single gas-phase pair of neutral Li and Na atoms, lowest-energy state found, with respect to the isolated atoms
functional: scalar-relativistic ωB97M-V
remark: not checked against measurements
energy relative to the separated atoms at R = 0.25 Å: 533.6 eV
energy relative to the separated atoms at R = 0.3 Å: 368.0 eV
energy relative to the separated atoms at R = 0.35 Å: 269.9 eV
energy relative to the separated atoms at R = 0.4 Å: 208.1 eV
energy relative to the separated atoms at R = 0.45 Å: 164.3 eV
energy relative to the separated atoms at R = 0.5 Å: 129.3 eV

ferroelectric orthorhombic zirconium dioxide, Pt on the Zr site
functional: r2SCAN with HSE06 band edges
remark: a charge may not be stable; such peaks were too low in GaN
emission peak energy for radiative hole capture in charge state -1: 1.50 eV

La₄C₂Br₅ (space group #71), relaxed using the r2SCAN functional, a the shortest axis and c the longest
functional: LAK
remark: without dispersion, so weakly bound layers or chains may lie too far apart
ballistic conductance per unit area across the (001) plane: 0.0121 ×10¹⁵ S/m²
ballistic conductance per unit area across the (100) plane: 0.195 ×10¹⁵ S/m²
ballistic conductance per unit area across the (010) plane: 0.0527 ×10¹⁵ S/m²
ballistic conductance per unit area across the (110) plane: 0.176 ×10¹⁵ S/m²
ballistic conductance per unit area across the (101) plane: 0.191 ×10¹⁵ S/m²
ballistic conductance per unit area across the (011) plane: 0.0482 ×10¹⁵ S/m²

(benzene)(1,3-cyclohexadiene)ruthenium adsorbed on bare RuAl(110), undissociated, 1.00 molecules/nm²
functional: rev-vdW-DF2
remark: the same calculation in r2SCAN+rVV10 missed its lab check; partly dissociated, with a bond stretched by over 18%; at best metastable, as a reacted form is lower in r2SCAN+rVV10
adsorption energy (negative if bound): -2.41 eV

an isolated pair of neutral Mg and Re atoms, lowest electronic state found, positive if the Re end is positive
functional: scalar-relativistic r2SCAN
electric dipole moment at an internuclear distance of 2 Å: -1.47 D
electric dipole moment at an internuclear distance of 2.2 Å: 0.16 D
electric dipole moment at an internuclear distance of 2.4 Å: -0.03 D
electric dipole moment at an internuclear distance of 2.6 Å: -0.27 D

CH₃CH₂CH₂CH₃ on the Si-terminated (111) surface of C54-phase TiSi₂
functional: detailed balance with unit sticking on optB88-vdW//rev-vdW-DF2
remark: the same calculation in rev-vdW-DF2 missed its lab check on binding energies
log10 k_des (s⁻¹) at 200 °C: 10.8
log10 k_des (s⁻¹) at 300 °C: 11.5
log10 k_des (s⁻¹) at 400 °C: 12.0

amorphous InGaZnO4 of low density (5.24 g/cm³), O atom (bonded to 2 In and 2 Zn at 2.02 to 2.23 Å), defect-free, quenched sample 4
functional: LAK on r2SCAN geometries
remark: such values missed their lab check; a learned potential made the glass
¹⁷O NMR quadrupolar coupling parameter C_Q: 1.48 MHz

O_Cl in freestanding 1L ZrNCl (β phase)
functional: DFT-HSE06
remark: such sites, shapes and spins missed their lab check
μ_spin, net, at charge +2: 1 Bohr magnetons
d(O–Zr) to the nearest neighbour at q = +2: 2.01 angstrom
O Bader charge, charge state +2: -1.32 e
μ_spin, net, at charge +1: 0.0 Bohr magnetons
d(O–Zr) to the nearest neighbour at q = +1: 2.03 angstrom
O Bader charge, charge state +1: -1.33 e

amorphous-phase Ga₂O₃, Ga atom (neighbours O at 1.82, 1.83, 1.88 and 1.96 Å; nearest metal Ga at 3.16 Å; 2.49 Å from the defect) at interstitial H (charge +1; as a hydroxyl; nearest metals Ga at 2.5 Å, Ga at 2.7 Å, Ga at 2.8 Å, Ga at 2.8 Å and Ga at 2.8 Å)
functional: r2SCAN ΔSCF
remark: not checked against measurements; a learned potential made the glass; without the cell's charged background, about 0.2 eV higher per unit of positive charge
ΔEB(Ga 2p) with respect to the pristine-film Ga average: 0.51 eV

As_2O≡Ga• centre near the interface of Al₂O₃ on Ga-terminated GaAs(001), 0.7 Å below interface 1 on the GaAs side, top Al₂O₃/cation-terminated GaAs(001) interface
functional: DFT-HSE06
remark: one site in one model; this method failed its lab check on Si and SiC
thermodynamic charge-state transition energy (+1/-1) from the valence band top of GaAs: 1.13 eV
trap depth below the GaAs conduction band edge, +1/-1 transition: 0.12 eV
(+1/-1) charge transition level above the VBM of amorphous Al₂O₃: 3.89 eV
energy from the +1/-1 transition level up to the amorphous Al₂O₃ CBM: 1.55 eV

hydroxylated α-cristobalite SiO₂(101) (single silanols, 4.9 OH/nm²), N atom (in C6H20HfN3O3Sn; bonded to 2 C, Sn and Hf) of the adsorbed product of the step Hf-O-H* + Sn(NMe2)4 → Hf-O-Sn(NMe2)3* + HNMe2 (earlier: HfCl4 binds at O-H and loses Cl as HCl, then H2O replaces the grafted group's Cl with OH, releasing HCl (three times)), adsorbate coverage of 0.61 per nm²
functional: HSE06 ΔSCF on r2SCAN+rVV10 geometries
remark: not checked against measurements; the product may have lower forms
N 1s core-level shift (CLS) referenced to N with 2 C and one Sn as bonded neighbors in the isolated Sn(NMe2)4 molecule: 1.26 eV

clean monoclinic HfO₂(-111) surface, surface O atom (bonded to 2 Hf; level with the surface's top heavy atom; one of 3 alike)
functional: r2SCAN ΔSCF on r2SCAN+rVV10 geometries
remark: its lab check passed, but had no case like this
O 1s binding energy (referenced to the vacuum level, calibrated to one measured line): 534.35 eV
EB(O 1s) − EB(substrate O 1s): -1.13 eV
initial-state O 1s chemical shift referenced to the substrate signal: -1.24 eV
ΔBE_final(O 1s) vs. substrate peak: 0.11 eV